Simulation summary

EAM (force field) gives intermetallic Mo$_2$Co$_3$Ag [P$\bar{6}$m2] a lowest zone-center optical phonon frequency (negative if imaginary) of 48.72 1/cm. r2SCAN gives Sr2Al2O5 [C2/m] a lowest zone-center optical phonon frequency (negative if imaginary) of 105.9 1/cm, an average κ$_L$ at 300 K of 5.325 W/(m K) and a κ$_l$,avg (300 K, no isotope scattering) of 5.334 W/(m K). HSE06 gives the strontium mercury silicide SrHgSi [P6$_3$/mmc] a lowest zone-center optical phonon frequency (negative if imaginary) of 53.61 1/cm. PET-OMat-S (machine-learned potential) gives TiCoCuAl [Pmmm] a lowest zone-center optical phonon frequency (negative if imaginary) of 94.55 1/cm. r2SCAN predicts that InBAl$_3$N$_5$ [R3m] has a lowest zone-center optical phonon frequency (negative if imaginary) of 77.09 1/cm, an orientationally averaged electronic relative permittivity ε$_r$,∞ of 5.051 and a static refractive index n(0) averaged over directions of 2.247. PET-MAD-S 1.6 (machine-learned potential) predicts that LaRu$_2$SiAs [I4mm] has a lowest zone-center optical phonon frequency (negative if imaginary) of 96.44 1/cm. r2SCAN gives GaBAsSb [Pmm2] (remark: metallic, and in good metals electrons carry most of the heat; the lattice part leaves out scattering by electrons, so may be too high) a lowest zone-center optical phonon frequency (negative if imaginary) of 81.71 1/cm, an average κ$_L$ at 300 K of 39.96 W/(m K) and a κ$_l$,avg (300 K, no isotope scattering) of 41.47 W/(m K). r2SCAN gives the nickel vanadium oxide Ni$_3$V$_2$O$_8$ [P$\bar{1}$] a lowest zone-center optical phonon frequency (negative if imaginary) of 118.6 1/cm. PBEsol gives the rubidium indium hydride Rb$_3$InH$_6$ [Fm$\bar{3}$m] (with the lattice vectors of Rb$_3$RhH$_6$) a lowest zone-center optical phonon frequency (negative if imaginary) of -330.2 1/cm, an orientationally averaged electronic relative permittivity ε$_r$,∞ of 3.813, a static refractive index n(0) averaged over directions of 1.953 and a n$_e$ − n$_o$ of 0.000. r2SCAN gives the yttrium nickel boride YNiB$_2$ [Amm2] a lowest zone-center optical phonon frequency (negative if imaginary) of 146.4 1/cm. r2SCAN gives ordered AgGaSe$_{0.5}$S$_{0.5}$Te [C2] (biaxial ε$_{∥}$ = +1%, (001) plane) a lowest zone-center optical phonon frequency (negative if imaginary) of 26.91 1/cm. HISS predicts that intermetallic BaScAu$_2$Ga$_2$ [P$\bar{3}$m1] has a lowest zone-center optical phonon frequency (negative if imaginary) of 57.59 1/cm.